| formula | space group | system | theory | remark | result |
|---|---|---|---|---|---|
| Au1 V8 | #139 | (101) facet, film thickness 8.7 Å | HSE06 hybrid DFT | - | density of electronic states g(E) within roughly 0.2 eV on either side of the Fermi level 0.861 states/eV per atom |
| C1 N1 Ta2 | #36 | (110) facet, film thickness 12.4 Å | HSE03 | - | density of electronic states g(E) within roughly 0.2 eV on either side of the Fermi level 0.370 states/eV per atom |
| Fe2Pd8Sb | C2/m | (110) surface, 7.6 Å film | HSE06 hybrid DFT | - | density of electronic states g(E) within roughly 0.2 eV on either side of the Fermi level 0.278 states/eV per atom; spin polarization near the Fermi level -18.03 %; maximum local spin moment 3.596 μB |
| In1 Mg1 Zn1 | - | (11-20)-cut slab, ca. 9 Å thick, outermost indium exchanged for tin | HSE06 hybrid DFT | - | density of electronic states g(E) within roughly 0.2 eV on either side of the Fermi level 0.444 states/eV per atom |
| Au1 In2 | #225 | (311) facet, film thickness 9.9 Å | DFT (PBEsol) | - | density of electronic states g(E) within roughly 0.2 eV on either side of the Fermi level 0.436 states/eV per atom |
| Ge1 Hf1 | #63 | (001) facet, film thickness 9.6 Å | r2SCAN+D3(BJ)+SOC | - | density of electronic states g(E) within roughly 0.2 eV on either side of the Fermi level 0.266 states/eV per atom |
| YCo2AlC | Cmcm | (100) surface, 7.6 Å film | DFT (PBEsol) | - | density of electronic states g(E) within roughly 0.2 eV on either side of the Fermi level 0.785 states/eV per atom |
| Fe1 Mn2 | #12 | (100) facet, film thickness 8.6 Å | DFT (PBEsol) | doubtful | density of electronic states g(E) within roughly 0.2 eV on either side of the Fermi level 1.285 states/eV per atom; spin polarization near the Fermi level -0.15 %; maximum local spin moment 2.392 μB |